crystal & space group & system & functional & ionization energy [eV] \\
\hline
TiO5S & No. 85 & (001)-oriented surface & r²SCAN+U+rVV10 & 9.34 \\
Y3InSe6 & Cmc21 & (110) surface & r²SCAN+rVV10 & 5.80 \\